DFT results

compound; system; functional; average distance between the defect F atom and 3 neighboring Ga atoms [Å]
wurtzite gallium mononitride; Cd_Ga–F_N complex, charge +1, Cs symmetry; RPBE at r2SCAN's lattice; 2.137